First-principles data

crystal & space group & theory & result \\
\hline
Cd$_{3}$Mg$_{3}$Se$_{5}$Te & P3m1 & HSE & ΔE$_{f}$ -1.05 eV/atom \\
ZnCu$_{4}$Sc & F$\bar{4}$3m & GGA-PBEsol & ΔE$_{f}$ -0.23 eV/atom \\
Pt2MgGa & P4/mmm & HISS+SOC & V/N 15.0 Å^3/atom \\
Ba$_{2}$Zn$_{2}$SiPb & P$\bar{6}$m2 & r²SCAN & lattice parameter a 4.574 Å; lattice parameter c 9.949 Å; density 5.903 g/cm³; average nearest-neighbor distance ⟨d$_{NN}$⟩ 2.941 Å; minimum first-shell coordination distance d$_{min}$ of Si 2.641 Å; maximum distance from Si to its first-shell neighbors 2.641 Å \\